- VMn3 in Pm-3m: PBEsol B0 274 GPa
- indium lead carbide In2PbC in P6_3/mmc, #194, at the lattice parameters of In2SnC: PET-OMAD-S (machine-learned potential) B0 81 GPa
- strontium gold tin germanide SrAuSn2Ge in I4mm, #107: PET-OMAD-S (machine-learned potential) B0 58 GPa
- CO2 in P4_2/mnm, #136: optB86b-vdW B0 9 GPa [experiment: CO2 (Pa-3): bulk modulus = 6.35 GPa (150 K, adiabatic)]
- intermetallic TaCd12 in Im-3, #204: MACE-MPA-0 (machine-learned potential) B0 52 GPa
- intermetallic Ti3Ni2Al in P4/mmm, #123: HSE06 B0 141 GPa
- SiSn in P6_3mc, #186: PBEsol B0 62 GPa
- yttrium manganese nickel silicide Y2Mn3NiSi4 in P-4m2, #115: r2SCAN (remark: doubtful) B0 122 GPa